First-principles data

crystal	method	remark	forward energy barrier measured from the nearest reactant-side minimum along the reaction path [eV]	Ea,rev from the local minimum directly following the TS [eV]
surface reaction Al(C2H5)F(a) → Al(C2H5)(a) + F(a) over Ni2Al3(10-11)	non-spin-polarized r²SCAN+rVV10//rev-vdW-DF2 in VASP	the same calculation in rev-vdW-DF2 missed its lab check; these minima needn't be the lowest	0.204	0.015
reaction cyclo[CCHCH2CHCHCHCHCH]* → cyclo[CCCH2CHCHCHCHCH]* + H* on θ-CuAl2(101)	non-spin-polarized r²SCAN+rVV10//rev-vdW-DF2 in VASP	the same calculation in rev-vdW-DF2 missed its lab check; these minima needn't be the lowest	1.115	0.558
the reaction N2* → 2 N* on η2-CuAl(001)	non-spin-polarized r²SCAN+rVV10//rev-vdW-DF2 in VASP	the same calculation in rev-vdW-DF2 missed its lab check; these minima needn't be the lowest	1.071	2.257